- La6SbP2Te3 (C2/m): r2SCAN+rVV10 calculated band gap with SOC 0.00 eV
- Mg₂InNpO₆ (R3): DFT-r2SCAN effective density of states in the valence band at room temperature 1e+21 per cm³, separation of the two highest valence bands in the VBM spin channel 0.48 eV, absolute VBM↑–VBM↓ separation 1.72 eV
- Ba₈PtGa₂ (C2/m): DFT-r2SCAN number of electrons in occupied 5p states per Ba atom 6.0, E_F-referenced center of mass of the occupied Ba 5p partial DOS -14.33 eV, number of electrons in occupied 5d states per Pt atom 9.5, E_F-referenced center of mass of the occupied Pt 5d partial DOS -2.60 eV, number of electrons in occupied 4s states per Ga atom 1.7, E_F-referenced center of mass of the occupied Ga 4s partial DOS -5.34 eV
- Ba3SrCa2Te6 (C2/m): r2SCAN+rVV10 average atomic basin volume of barium from Bader analysis 29.0 Å^3, average atomic basin volume of strontium from Bader analysis 20.5 Å^3, average atomic basin volume of calcium from Bader analysis 15.6 Å^3, average atomic basin volume of tellurium from Bader analysis 53.3 Å^3
- ZrTiPd (Amm2): DFT-r2SCAN average atomic basin volume of zirconium from Bader analysis 17.3 Å^3, average atomic basin volume of titanium from Bader analysis 14.6 Å^3, average atomic basin volume of palladium from Bader analysis 22.4 Å^3
- AlPoI (P2₁/c): r2SCAN+rVV10 V/N 37 Å³/atom
- ZrPdCuAl (P-3m1): DFT-r2SCAN number of electrons in occupied 3p states per Al atom 2.5, E_F-referenced center of mass of the occupied Al 3p partial DOS -2.87 eV
- SrAg2AsS4 (I222): DFT-r2SCAN E_F-referenced center of mass of the occupied S 3p partial DOS -3.83 eV
- SrAgSbS₃ (P2₁/m): DFT-HSE06 calculated minimum vertical gap between the valence and conduction bands 1.54 eV, calculated band gap with SOC 1.41 eV, calculated spin-orbit-corrected direct band-gap energy 1.46 eV
- Rb₂PuO₅ (P4/mmm): DFT-r2SCAN V/N 21 Å³/atom
- YAgInSn (Pmmm): DFT-r2SCAN elastic shear modulus 37.5 GPa, modulus of elasticity 95.5 GPa, Poisson's ratio σ 0.27, density 7.70 g/cm3, bulk modulus −V(∂P/∂V) 69.6 GPa, universal elastic anisotropy index 0.20
- Zr₃Zn₂Al (Cmmm): DFT-r2SCAN reflectivity (450 nm) 56 %, reflectivity (550 nm) 56 %, reflectivity (633 nm) 57 %, reflectivity (650 nm) 58 %
- Sc2Mo2Ge2C (C2/m): DFT-r2SCAN number of electrons in occupied 3d states per Sc atom 1.8, E_F-referenced center of mass of the occupied Sc 3d partial DOS -2.32 eV, number of electrons in occupied 4d states per Mo atom 5.3, E_F-referenced center of mass of the occupied Mo 4d partial DOS -2.88 eV, number of electrons in occupied 4s states per Ge atom 1.3, E_F-referenced center of mass of the occupied Ge 4s partial DOS -9.38 eV
- Nd5O4(TeO3)2Cl3 (C2/m): DFT-r2SCAN electric field gradient V_zz at Te -49.0 ×10²¹ V/m², EFG asymmetry (Te) 0.16
- TiRhAl (P6₃/mmc): DFT-r2SCAN reflectivity (450 nm) 55 %, reflectivity (550 nm) 61 %, reflectivity (633 nm) 61 %, reflectivity (650 nm) 61 %
- Sc5Co2Ni (I4/mcm): DFT-r2SCAN Ni quadrupolar coupling magnitude 1.92 MHz, Ni NQR frequency ν_NQR (highest line) 0.961 MHz